| compound | space group | system | method | remark | result |
|---|---|---|---|---|---|
| freestanding ZrO2 membrane with (001) faces and 6 cation layers, derived from the polar oIII polymorph (Pca2_1) | - | polar axis c, in-plane lattice relaxed, with areas as cut, with 1 × (OH⁻ added on the positive face and H⁺ added on the negative face) per 27 Å² cell | r²SCAN on r²SCAN+rVV10 geometries | not checked against measurements; rough, as the bare film leaves this phase | E_ads per charge pair put on the faces of the bare film by taking up H2O (negative if favourable) 0.842 eV |
| 4H-SiC | - | Zn_Si defect, 4H polytype, charge +1, spin 3/2, on the hexagonal site of Si, about C3v symmetry, nucleus: Si with 4 C at 1.87 to 1.89 Å, 1.87 Å from the atom with the most spin, mean of 3 alike | HSE06 hybrid DFT | the isotropic part lacks core polarization | ²⁹Si A-tensor principal component of least magnitude 6.62 MHz; ²⁹Si hyperfine parameter A2 (principal values ordered by magnitude) 8.17 MHz; ²⁹Si HF tensor principal value Aii (largest in magnitude) 8.27 MHz |
| α-Al2O3 | R-3c | C on O's site, charge -2 | DFT (PBEsol) | - | C–Al distance to the 2 nearest Al neighbors 1.83 Å; k_stretch(C–Al) for the 2 nearest Al atoms 17.7 eV/Å²; C–Al distance (3rd to 4th nearest Al atoms) 1.89 Å; k_stretch(C–Al) for the 3rd–4th nearest Al 12.2 eV/Å² |
| the gas-phase dissociation C3F8⁺ → i-C3F7⁺ + F | - | parent molecule: octafluoropropane | ωB97M-V//ωB97X-D3(BJ) | not checked against measurements | 0 K dissociation energy 2.73 eV |
| wurtzite Zn0.67Mg0.33O with uncompensated vacancies on 2.08% of the O sites | - | stress-free, one quasi-random Zn32Mg16O47 cell | DFT-LDA | not checked against measurements | squared thickness-mode coupling factor k_t² 11.4 % |
| As dangling bond (backed by two Ga and one In) with O in place of the As near the interface of Al2O3 on In0.5Ga0.5As(110) | - | 0.6 Å beneath interface 1 in In0.5Ga0.5As, upper (110) In0.5Ga0.5As–Al2O3 interface | r2SCAN meta-GGA | one site in one model; shallow levels aren't counted | charge state with the lowest formation energy at every Fermi level in the In0.5Ga0.5As gap 0.00 e |
| OH-terminated α-cristobalite SiO2(101) bearing 4.9 single Si–OH groups per square nanometer | - | intact adsorbed acetylacetone (enol), coverage = 0.61/nm2 | r²SCAN on r²SCAN+rVV10 geometries | - | E_vac(with adsorbate) − E_vac(without adsorbate) -0.43 eV |
| clean Si(001)-2×1 | - | band of the antisymmetric deformation of CH3 bonded to Si (2 modes per cell) at the reacting site after the step SiH3CH3(g) → SiH2CH3* + H* (at neighbouring atoms of two dimers in one row (bare Si and bare Ge)), 2.4 nm² cell | r²SCAN+rVV10 | the product may have lower forms | harmonic wavenumber of the lowest mode in the band 1432 cm⁻¹; maximum harmonic wavenumber among the band's modes 1439 cm⁻¹ |
| an isolated pair of neutral N and Al atoms | - | lowest electronic state found, head-on collision, by centre-of-mass energy | scalar-relativistic Hartree-Fock | not checked against measurements | minimum internuclear distance at a collision energy of 1 eV 1.499 Å; minimum internuclear distance at a collision energy of 3 eV 1.377 Å; minimum internuclear distance at a collision energy of 10 eV 1.183 Å; minimum internuclear distance at a collision energy of 30 eV 0.972 Å; minimum internuclear distance at a collision energy of 100 eV 0.681 Å; minimum internuclear distance at a collision energy of 300 eV 0.4746 Å |
| monoclinic HfO2(-111) fluorinated to 18.3 F atoms/nm² | - | surface Hf atom (bonded to 3 O and 5 F; 2.1 Å below the adsorbate-free surface's top heavy atom) beside intact adsorbed HfCl4, coverage = 0.76/nm2 | r²SCAN on r²SCAN+rVV10 geometries | the surface is metastable, as it has a lower form; partly dissociated, with a bond stretched by over 18%; a bond of the surface opens | Bader atomic charge q(Hf) in the electronic ground state 2.74 e; Bader charge on core-ionised Hf, counting the hole's positive charge 2.92 e |
| Ni(cyclo[CCHCHCHCH]) adsorbed on Ni/Si-terminated NiSi(111) | - | - | rev-vdW-DF2 | this method missed its lab check | reaction energy of formation from solid nickel, gaseous CH4 and gaseous H2 4.52 eV |
| vacancy-compensated Mg-doped Pca2₁ HfO2, Mg on 3.12% of cation sites and vacancies on 1.56% of O sites | - | +1% biaxially strained (111) film, disorder represented by a single Hf31MgO63 SQS, concerted polarization flip via Pbcm as the oxygens pass between cations from one side of their plane to the other | DFT-LDA | not checked against measurements | transition-state energy for polarization switching, relative to the initial polar state 164.2 meV per formula unit; energy of the polarization-reversed state with respect to the starting state, for a fixed dopant arrangement -0.6 meV per formula unit; spontaneous polarisation along c, taken as half the switched charge 67.5 μC/cm² |
| reaction 3 Mo(C6H6)2(g) + SiH4(g) → Mo3Si(s) + 6 C6H6(g) + 2 H2(g) | - | - | CCSD(T) with measured sublimation enthalpies and rev-vdW-DF2's formation energy of the solid | - | heat of reaction at 298 K (ΔH) -6.45 eV |
| SiH2I2(ads) → SiHI2(ads) + H(ads) on Si-terminated IrSi(011) (axes b < a < c) | - | - | harmonic transition-state theory on optB88-vdW//rev-vdW-DF2 | the same calculation in rev-vdW-DF2 missed its lab check on barriers; it probably has a faster way to split | 200 °C forward rate constant, log10(k/s⁻¹) 11.7; 300 °C forward rate constant, log10(k/s⁻¹) 11.8; 400 °C forward rate constant, log10(k/s⁻¹) 11.9; log10 of the reverse rate constant in s⁻¹ at 300 °C, per site at unit coverages -1.0; log10 of the reactive sticking coefficient at 300 °C 0.0 |
| a-In-Ga-O (cation ratio In:Ga = 3:1) | - | Ga atom (bonded to 4 O at 1.82 to 1.89 Å), no defects, quench #2 | LAK on r²SCAN geometries | such values missed their lab check; a learned potential made the glass | ⁷¹Ga quadrupole coupling C_Q (eQV_zz/h) 15.3 MHz |
| W on an outer site of N in free-standing monolayer WSi2N4 | - | - | r²SCAN+rVV10 + SOC | such values missed their lab check | (-1/0) CTL above the VBM 1.44 eV; (-1/0) CTL below the CBM 0.79 eV; (0/-1) charge transition level relative to the vacuum level -3.78 eV |
| wurtzite-type GaN with scandium substituted on 33.3% of the cation sites | - | (0001) epitaxial film, biaxial strain of -3%, alloy modelled by one Ga32Sc16N48 SQS, spatially uniform P reversal passing through hexagonal BN-like layers | HSE06 on r²SCAN+rVV10 geometries | not checked against measurements | transition-state energy for polarization switching, relative to the initial polar state 507.7 meV per formula unit |
| the gas-phase reaction CH3F → CH2F + H | - | - | a collision-limit estimate on r²SCAN-D4//PBE0-D3(BJ) | not checked against measurements | maximum possible log10 k∞ at 200 °C, k∞ in s⁻¹ -27.1; maximum possible log10 k∞ at 300 °C, k∞ in s⁻¹ -19.3; maximum possible log10 k∞ at 400 °C, k∞ in s⁻¹ -13.8 |
| a-In-Zn-O (cation ratio In:Zn = 1:1) | - | H on metal at an O vacancy holding one H (charge -1; with two electrons trapped on metals) | HSE06 on r²SCAN geometries | such values missed their lab check, which had only other elements; a learned potential made the glass; most sites may ionize in a larger cell; some sites aren't minima in HSE06; most sites are probably less stable than at charge +1 | mean magnitude of the ²H quadrupolar coupling constant C_Q over 5 sites 0.057 MHz; ²H quadrupole coupling e²qQ/h (C_Q), smallest magnitude among 5 sites 0.041 MHz; max abs(C_Q) for ²H over 5 sites 0.075 MHz; 1σ scatter of absolute ²H C_Q values over 5 sites 0.015 MHz |
| one Cd atom on free-standing monolayer 1H-WS2 with two S vacancies, one in each face and as close as they can be | - | - | HSE06+rVV10 on r²SCAN+rVV10 geometries | the same calculation in r2SCAN+rVV10 missed its lab check | −ΔE_ads at the most stable site, relative to the free atom 0.32 eV; transition-state energy relative to the isolated atom, for passage through the sheet 4.33 eV; relative energy of the deepest site (zero: adatom on pristine sheet) -0.10 eV; relative energy of the pass-through transition state (zero: adatom on pristine sheet) 4.55 eV |
| gaseous [Cu(NMe2)]2 | - | - | PBE0-D3(BJ) | - | distance from the central Cu to the ligand N atom 1.990 Å; IAO partial charge of the central Cu atom 0.54 e; net atomic charge of the central copper atom by Bader partitioning 0.48 e; distance between the two central atoms 2.268 Å |
| interstitial N at the Σ11 (113)[1-10] symmetric tilt grain boundary in L12 Al3Sc | - | GB solute coverage = 1.81 atoms nm⁻² | LAK + Landauer transport | the same calculation in r2SCAN missed its lab check on pure metals' clean boundaries; may not be converged | ΔRA relative to the clean boundary -0.030 fΩ m²; specific resistance (resistance × area) 1.74 fΩ m²; mean reflection coefficient for electrons 49.9 %; conductance per area from the Landauer formula 0.2861 ×10¹⁵ S/m² |
| neutral Mn atom interacting with a neutral Ni atom in vacuum | - | lowest-lying state found, central collision (b = 0), energy in the centre-of-mass frame | scalar-relativistic CCSD(T) | not checked against measurements | minimum internuclear distance at a collision energy of 30 eV 1.158 Å; minimum internuclear distance at a collision energy of 100 eV 0.920 Å; minimum internuclear distance at a collision energy of 300 eV 0.712 Å; minimum internuclear distance at a collision energy of 3000 eV 0.3649 Å |
| intermediate in the aqueous oxidation of the Ge-Sn bond of Ge(OH)3-SnH3 (a cluster model of GeSn) by HO2⁻ | - | 3 further explicit waters, etchant at 1 mol/L, multistep oxidation; at this point: adduct | ωB97M-V/SMD//B3LYP-D4 | - | Wiberg bond index (WBI) for the Ge-Sn bond to the departing group 0.85; intrinsic atomic orbital (IAO) charge on the Ge center 1.26 e; charge of the departing Sn atom in the intrinsic atomic orbital basis 0.49 e |